otherwise bare Si(001)-2×1 surface with a full top layer of Ge atoms, reaction SiH3CH3(g) → SiH2CH3* + H* (dissociative adsorption) at the two atoms of one dimer (bare Ge and bare Ge), surface cell area 2.36 nm²
functional: r2SCAN+rVV10
length of the new Si-Ge bond in the product: 2.38 Å
length of the new H-Ge bond in the product: 1.54 Å